cubic BaF6Si (Fm-3m, cubic), +4.5% biaxial strain in the (001) plane by DFT (r2SCAN) → lowest optical phonon at the zone centre (negative if imaginary) 42.18 cm⁻¹, mean electronic relative permittivity 1.699, long-wavelength refractive index (mean over directions) 1.304, birefringence (extraordinary less ordinary index) 0.010